Simulation summary

Formula  Case  Method  Remark  Standard reduction potential vs SHE [V]
the aqueous half-reaction [SnCl2(OH)3(H2O)]⁻ + 2 H⁺ + 2 e⁻ ⇌ [SnCl2(OH)]⁻ + 3 H2O  -  r2SCAN-D4/SMD//B3LYP-D4 with 12 explicit outer waters  the method's mean absolute error on like measurements is 0.30 V  0.10
the aqueous half-reaction [Cu(CN)(H2O)4]⁺ + e⁻ ⇌ [Cu(CN)(H2O)3] + H2O  ligand, in any protonation state: cyanide  ωB97M-V/SMD//B3LYP-D4 with 12 explicit outer waters  the method's mean absolute error on like measurements is 0.19 V  0.37
aqueous half-reaction [MoO2F3(OH)]²⁻ + e⁻ ⇌ [MoO2F3(OH)]³⁻  -  r2SCAN-D4/SMD//B3LYP-D4 with 12 explicit outer waters  the method's mean absolute error on like measurements is 0.30 V  -0.80
aqueous half-reaction [Ir(OH)5(H2O)]⁻ + e⁻ ⇌ [Ir(OH)5(H2O)]²⁻  -  ωB97M-V/SMD//B3LYP-D4 with no outer waters and a literature proton hydration energy  this method missed its lab check; the method's mean absolute error on like measurements is 0.49 V  -0.36
[VOCl(OH)(H2O)3]⁺ + H⁺ + e⁻ = [VOCl(H2O)4]⁺ (aqueous)  -  r2SCAN-D4/SMD//B3LYP-D4 with no outer waters  the same calculation in ωB97M-V/SMD missed its lab check; the method's mean absolute error on like measurements is 0.26 V  0.85
aqueous half-reaction [MoOCl(OH)2(H2O)2] + H⁺ + e⁻ ⇌ [MoCl(OH)3(H2O)2]  -  ωB97M-V/C-PCM//B3LYP-D4 with no outer waters  the same calculation in ωB97M-V/SMD missed its lab check  -0.10
aqueous half-reaction [Ru(H2O)6]³⁺ + e⁻ ⇌ [Ru(H2O)6]²⁺  -  PBE0-D3(BJ)/SMD//B3LYP-D4 with no outer waters and a literature proton hydration energy  the same calculation in ωB97M-V/SMD missed its lab check; the method's mean absolute error on like measurements is 0.38 V  0.78
aqueous half-reaction [Co(OH)3(H2O)3] + H⁺ + e⁻ ⇌ [Co(OH)2(H2O)4]  -  r2SCAN-D4/SMD//B3LYP-D4 with 12 explicit outer waters  the method's mean absolute error on like measurements is 0.30 V  0.79
aqueous half-reaction [VO2Cl2]⁻ + H2O + H⁺ + e⁻ ⇌ [VOCl2(OH)(H2O)]⁻  -  ωB97M-V/SMD//B3LYP-D4 with 12 explicit outer waters  the method's mean absolute error on like measurements is 0.19 V  1.21
aqueous half-reaction [Ru(NO3)(H2O)5]²⁺ + e⁻ ⇌ [Ru(NO3)(H2O)5]⁺  ligand, in any protonation state: nitrate  ωB97M-V/SMD//B3LYP-D4 with no outer waters and a literature proton hydration energy  this method missed its lab check; the method's mean absolute error on like measurements is 0.49 V  1.01
aqueous half-reaction [RuO2(H2O)4]²⁺ + 2 e⁻ ⇌ [Ru(OH)4(H2O)2]  -  ωB97M-V/SMD//B3LYP-D4 with 12 explicit outer waters  the method's mean absolute error on like measurements is 0.19 V  1.58
aqueous half-reaction [Co(NH3)4(H2O)2]³⁺ + e⁻ ⇌ [Co(NH3)4(H2O)2]²⁺  -  PBE0-D3(BJ)/SMD//B3LYP-D4 with 12 explicit outer waters  the method's mean absolute error on like measurements is 0.19 V  0.97